Computed values

Pt4ScYZn6 (space group Immm, #71) by WC -> DOS within ~0.4 eV of E_F 0.479 states/eV per atom